Formula, Space group, Case, Functional, Remark, Result
rhombohedral AsCa2Rh3, No. 166, -, DFT (r2SCAN), -, c-axis resistivity scaling figure of merit (ρ_0λ) 14.33 10⁻¹⁶ Ω m²
tetragonal CeFeGe3, No. 107, -1% uniaxial strain along [001], hybrid DFT (HSE06), -, electronic density of states near the Fermi level (within about 0.2 eV) 0.342 states/eV per atom; E_strain 0.849 meV atom⁻¹; uniaxial normal stress (compression negative) -1.623 GPa
Cu2ZnGeS3Te, Cm, -, hybrid DFT (HSE06), -, volume 20.8 Å³ per atom
Al6PAs2Sb3, P3m1, -0.75% biaxial strain in the (0001) plane, DFT (r2SCAN), -, cell length a 4.124 angstrom; unit cell dimension c 20.66 angstrom; calculated density 3.863 g/cm3; avg. NN distance r_NN 2.500 angstrom; shortest As–X distance (X in the first shell) 2.466 angstrom; longest center-to-vertex distance in the As coordination polyhedron 2.507 angstrom
Zr2PdSi2, Immm, -, MACE-MPA-0 (machine-learned potential), -, K_0 144 GPa
AlB3N4, P-43m, -0.5% uniaxial strain along [110], GFN1-xTB (tight binding), -, theoretical E_g 5.25 eV
tetragonal AgGaPt2, No. 139, -, PET-OMat-S (machine-learned potential), doubtful: the cell is unstable against strain in DFT, stiffness matrix element C11 167.5 GPa; stiffness matrix element C12 192.9 GPa; stiffness matrix element C13 145.2 GPa; stiffness matrix element C33 205.2 GPa; stiffness matrix element C44 44.61 GPa
Ba3SiO, Imma, -, DFT-PBEsol, -, volume 29.5 Å³ per atom
Ba3O2S, P-3m1, -, MACE-MPA-0 (machine-learned potential), -, K_0 51 GPa
rhombohedral Co4P4S3Se, No. 146, -, HLE16, doubtful, electron effective mass m* 3.10 m_0
trigonal PtS6SnTi, No. 156, -, rVV10, -, stiffness matrix element C33 38.28 GPa; stiffness matrix element C44 12.36 GPa; Poisson's ratio (Voigt–Reuss–Hill average) 0.258
Mg2Zn4Se5Te, P3, -, DFT-PBEsol, -, volume 24.5 Å³ per atom
monoclinic Cu2HgS2SeSiTe, No. 8, -0.5% uniaxial strain along [100], DFT (r2SCAN), -, frequency of the lowest Γ-point optical mode (negative values denote imaginary frequencies) 20.85 cm-1
trigonal CaMn2P2, No. 164, +1.5% uniaxial strain along [0001], DFT-PBEsol, -, magnetization M 0.67 Bohr magnetons per atom
trigonal FMnS, No. 156, -, DFT (LDA), not the ground state, theoretical E_g 0.00 eV
orthorhombic BrCsF2, No. 58, -, DFT (r2SCAN), doubtful, electron effective mass m* 2.47 m_0
rhombohedral Br6Li2Ru, No. 148, -, hybrid DFT (HSE06), -, magnetization M 0.22 Bohr magnetons per atom
rhombohedral O2ScTa, No. 160, -, DFT (LDA), -, electronic density of states near the Fermi level (within about 0.2 eV) 0.320 states/eV per atom; ⟨v_F⟩ 3.304 10⁵ m/s
Na4ZnP2, R-3m, -, PET-OMat-S (machine-learned potential), -, volume 25.3 Å³ per atom
tetragonal CrCu5, No. 123, -, DFT-PBEsol, not the ground state; doubtful, ΔH_f 0.12 eV atom⁻¹
B2PAs, I-42d, +0.8% biaxial strain in the (100) plane, GFN1-xTB (tight binding), -, volume 12.6 Å³ per atom
orthorhombic AlBGaSb3, No. 44, -, DFT (r2SCAN), -, calculated density 5.179 g/cm3; avg. NN distance r_NN 2.506 angstrom; cell length a 4.107 angstrom; cell length b 4.124 angstrom; unit cell dimension c 17.90 angstrom; average of the 4 shortest interatomic distances from the Sb site 2.546 angstrom
TaVNbRu, Imma, -, r2SCAN+SOC, -, volume 15.6 Å³ per atom
MnRh2, C2/m, on the lattice of MnPd2, BEEF-vdW, -, magnetization M 1.20 Bohr magnetons per atom